Gd3RbTl2S6 (C2/m) was studied in B1WC (remark: doubtful: it includes the strain energy of another functional's geometry), where its formation energy referenced to the R-3m phases of GdTlS2 and GdRbS2 equals -2.505 meV per atom.